[rev-vdW-DF2] CH2CHCHCH2 on the (211) surface of rhodium precovered with 5.6 oxygen atoms per nm², 1.07 nm² cell (remark: the layer rearranges into a higher form than its reference, and a lower one may exist; the search may have missed a lower arrangement of the layer): shortest bond from adsorbate C to surface Rh = 2.14 Å, longest C-C bond length within the adsorbate = 1.46 Å